| crystal | symmetry | method | formation energy [eV per atom] |
|---|---|---|---|
| VNa2RbO4 | I-42m, tetragonal | DFT-r2SCAN | -2.4 |
| Sn2Cu5Te7 | C2, monoclinic | DFT-PBE | -0.1 |
| MnFrF3 | R-3m, rhombohedral | r2SCAN+U | -3.0 |
| ZrCuRbSe3 | Cmcm, orthorhombic | r2SCAN+rVV10 | -1.3 |